Calculated properties

With HSE06, we obtain for an Ir-on-Si substitution (Ir_Si) in a-SiN1.333 (remark: this method missed its lab check in oxides; a learned potential made the glass; often inside a band) a standard deviation over sites of the vertical level above valence band (charge 0 to +1) of 0.14 eV and a standard deviation over sites of the vertical level above valence band (charge -2 to -3) of 0.44 eV.
With HSE06, we obtain for interstitial C (C_i) in a-SiO2 (remark: this method missed its lab check; a learned potential made the glass; HSE06 spreads holes too much in silica; often inside a band) a standard deviation over sites of the vertical level above valence band (charge +1 to +2) of 1.17 eV and a standard deviation over sites of the vertical level above valence band (charge -1 to -2) of 0.11 eV.
With HSE06, we obtain for a F-on-O substitution (F_O) in a-Si2N2O (remark: this method missed its lab check in oxides; a learned potential made the glass; only 3 of 6 sites gave a value) a standard deviation over sites of the vertical level above valence band (charge 0 to -1) of 0.38 eV.
Calculations on interstitial Al (Al_i) in a-HfO2 with HSE06 (remark: this method missed its lab check; a learned potential made the glass; only 3 of 6 sites gave a value) yield a standard deviation over sites of the vertical level above valence band (charge +2 to +3) of 0.36 eV.
Calculations on O vacancy in amorphous ZrO2 with HSE06 (remark: this method missed its lab check; a learned potential made the glass) yield a standard deviation over sites of the vertical level above valence band (charge +1 to +2) of 0.23 eV, a standard deviation over sites of the vertical level above valence band (charge 0 to +1) of 0.40 eV and a standard deviation over sites of the vertical level above valence band (charge -1 to 0) of 0.22 eV.
With HSE06, we obtain for a Zn-on-Ga antisite defect (Zn_Ga) in a-InGaZnO4 (remark: this method missed its lab check; a learned potential made the glass) a standard deviation over sites of the vertical level above valence band (charge 0 to -1) of 0.29 eV.